DFT results

| Crystal | Space group | Functional | Hole effective mass (harmonic mean over directions) [m_e] |
|---|---|---|---|
| SnZnSSe | P3m1 | LDA | 0.246 |